Simulation summary

Formula; Symmetry; System; Functional; Remark; Result
Zr3O3N2; Cmcm; lithium in an interstitial position; the study of a defect (r²SCAN, against HSE06's band edges); -; "ΔH_f of the defect at E_F = E_VBM + E_g/2 in its most favorable growth limit -0.07 eV; interstitial formation energy at mid-gap (elemental reference) -1.51 eV"
AgCd3(H2PO3)8·4H2O; P1; -; r²SCAN+rVV10; -; "modulus of rigidity (G) 16 GPa; elastic modulus 43 GPa"
CaY5Bi6; C2/m; -; r²SCAN+rVV10; 100% if the elements aren't told apart; surface area fraction of the dominant form on the equilibrium crystal shape 66 %
BaSr4O5; C2/m; (31-2) surface; HSE06, as a correction to r²SCAN+rVV10; -; "ionization energy (HSE06) 4.45 eV; hybrid-functional (HSE06) electron affinity at the most stable facet 0.06 eV"